First-principles data

Tl2ZrW3O12 (space group R-3m, #166); r²SCAN; E(VB) − E(VB−1) 0.00 eV
Th2CoC (space group Cmcm, #63); r²SCAN; optical dielectric constant (real part, 633 nm) -1.5; Im(ε) at 633 nm 23
ScCoPdSn (space group F-43m); r²SCAN; optical dielectric constant (real part, 633 nm) 7.8; Im(ε) at 633 nm 14
Cs8Ag2HgO (space group P-1, #2); r²SCAN; average volume per atom 57.2 Å³ per atom
AgAu2AlTe4 (space group I-42m, #121); r2SCAN+rVV10; reflectance trough wavelength 610 nm; reflectivity at the bottom of the spectral dip 6 %
Pd8SnTe2 (space group C2/m); r²SCAN; main component V_zz of the EFG tensor at Sn -6.02 ×10²¹ V/m²; (V_xx − V_yy)/V_zz at the Sn site 0.45; main component V_zz of the EFG tensor at Te -6.57 ×10²¹ V/m²; (V_xx − V_yy)/V_zz at the Te site 0.54
Fe3Cr2Sb(PO4)6 (space group P1); r2SCAN+U; theoretical direct gap E_g^dir 0.54 eV; theoretical band gap including spin-orbit coupling 0.51 eV
ScRh3Sn2 (space group P-3m1, #164), 119Sn Mössbauer spectrum; r²SCAN; chemical isomer shift of tin relative to SnO2 or CaSnO3 1.36 mm/s; quadrupole splitting (QS) at the Sn site -0.53 mm/s; main component V_zz of the EFG tensor at Sn 6.34 ×10²¹ V/m²; (V_xx − V_yy)/V_zz at the Sn site 0.00